(100) In2SnBi surface in P4mm by r2SCAN+rVV10 -> work function Φ 4.0 eV
InAlCl4 in I41/a by DFT (r2SCAN) -> calculated density 2.67 g/cm³, formation energy ΔE_cp relative to the most competing phases 13 meV atom⁻¹, cohesion energy 3.42 eV per atom